Formula	Case	Theory	Remark	Result
SiOCH model surface of methylated a-SiO₂ (2.8 Si-CH₃/nm², 1.4 OH/nm²)	reaction [CHO2]* + Ru(EtCp)2 → EtCp* + [CHO2]Ru(EtCp) (Ru(EtCp)2 = bis(ethylcyclopentadienyl)ruthenium) at a full inhibitor layer of HCOOH (bound by HCOOH + OH* → CHO2* + H2O; 1.4 per nm²), less one molecule per cell,, slab cell with a surface area of 1.45 nm²	HSE06-D3(BJ)//r²SCAN+rVV10	not checked against measurements; from a constrained structure, not a true saddle; one patch of a glass that a learned potential made; the slab may have a lower form	ΔE_TS (vs. separated reactants) 3.02 eV; ΔE‡ (from the adsorbed state) 3.78 eV
non-crystalline Al₂O₃ with 7.2 surface OH groups per square nanometer	reaction O-H* + WF6 → O-WF5* + HF at a full inhibitor layer of aniline (bound by aniline + OH* → C6H6N* + H2O; 4.5 per nm²), less one molecule per cell,, slab cell with a surface area of 1.11 nm²	r²SCAN+rVV10	not checked against measurements; from a constrained structure, not a true saddle; one patch of a glass that a learned potential made; the slab has a lower form; the true top may be higher	ΔE_TS (vs. separated reactants) 0.78 eV; ΔE‡ (from the adsorbed state) 1.69 eV; TS energy on the inhibited surface relative to that on the uninhibited surface, each at its best site 1.50 eV
a-Si₃N₄ slab terminated by NH₂ (4.3 nm⁻²) and NH (4.3 nm⁻²)	reaction N-H* + MoO2(acac)2 → N-MoO(OH)(acac)2* (MoO2(acac)2 = bis(acetylacetonato)dioxomolybdenum), slab cell with a surface area of 2.33 nm²	ωB97M-V//r²SCAN+rVV10	r2SCAN+rVV10 missed its lab check on barriers; its edge-sharing tetrahedra may be unusually reactive; one patch of a glass that a learned potential made; the slab has a lower form	ΔE_TS (vs. separated reactants) -0.05 eV
clean (110) facet of W	reaction Ru(tmm)(CO)3 → Ru(tmm)(CO)2* + CO* (Ru(tmm)(CO)3 = tricarbonyl(trimethylenemethane)ruthenium) at a full inhibitor layer of acetic acid (bound by AcOH → C2H3O2* + ½ H2; 7.4 per nm²), slab cell with a surface area of 1.48 nm²	r²SCAN+rVV10	not checked against measurements; from a constrained structure, not a true saddle	ΔE_TS (vs. separated reactants) 6.61 eV; ΔE‡ (from the adsorbed state) 7.01 eV; TS energy on the inhibited surface relative to that on the uninhibited surface, each at its best site 12.34 eV
bare Mo(110)	reaction Hf(NMe2)4 → C8H23HfN4* + H* (by C-H scission; Hf(NMe2)4 = tetrakis(dimethylamido)hafnium) at a full inhibitor layer of bis(dimethylamino)dimethylsilane (bound by SiMe2(NMe2)2 → SiC6H17N2* + ½ H2; 2.0 per nm²), 1.54 nm² cell	r²SCAN+rVV10	not checked against measurements; an unconfirmed saddle; the inhibitors move aside, over an unknown barrier	ΔE_TS (vs. separated reactants) 1.00 eV; ΔE‡ (from the adsorbed state) 1.68 eV; TS energy on the inhibited surface relative to that on the uninhibited surface, each at its best site 4.25 eV
bare Cu(111)	reaction Ru(EtCp)2 → C14H17Ru* + H* (by C-H scission; Ru(EtCp)2 = bis(ethylcyclopentadienyl)ruthenium) at a full inhibitor layer of iodoethane (bound by EtI → C2H5* + I*; 2.7 per nm²), 1.48 nm² cell	rev-vdW-DF2//r²SCAN+rVV10	not checked against measurements	ΔE_TS (vs. separated reactants) 1.28 eV; ΔE‡ (from the adsorbed state) 1.93 eV; TS energy on the inhibited surface relative to that on the uninhibited surface, each at its best site 0.94 eV; ΔE, separated reactants → adsorbed products 0.98 eV
non-crystalline HfO₂ with 6.7 surface OH groups per square nanometer	reaction O-[C3H9Si]* + Hf(NEtMe)4 → O-Hf(NEtMe)3* + [C3H9Si]NEtMe (Hf(NEtMe)4 = tetrakis(ethylmethylamido)hafnium) at a full inhibitor layer of (dimethylamino)trimethylsilane (bound by SiMe3(NMe2) + H* → SiC3H9* + C2H7N; 2.5 per nm²), less one molecule per cell,, slab cell with a surface area of 1.19 nm²	HSE06-D3(BJ)//r²SCAN+rVV10	not checked against measurements; one patch of a glass that a learned potential made; other bonds change too	ΔE_TS (vs. separated reactants) 0.10 eV; ΔE, separated reactants → adsorbed products -1.51 eV; overall energy change of reaction from isolated reactants to isolated products -0.83 eV
bare Ru(0001)	reaction HfI4 → HfI3* + I* at a full inhibitor layer of butanal (bound by butanal → C4H7O* + ½ H2; 3.8 per nm²), 1.57 nm² cell	optB88-vdW//r²SCAN+rVV10	not checked against measurements; the inhibitors move aside, over an unknown barrier; the top may be a constrained point on the way into the layer	ΔE_TS (vs. separated reactants) -0.56 eV; TS energy on the inhibited surface relative to that on the uninhibited surface, each at its best site 4.08 eV
bare TiN(100)	reaction WCl5 → WCl4* + Cl* at a full inhibitor layer of acetylacetone (enol) (bound by Hacac → C5H7O2* + ½ H2; 3.4 per nm²), 1.78 nm² cell	optB88-vdW//r²SCAN+rVV10	not checked against measurements	ΔE_TS (vs. separated reactants) 0.07 eV; TS energy on the inhibited surface relative to that on the uninhibited surface, each at its best site 4.54 eV; ΔE, separated reactants → adsorbed products -0.75 eV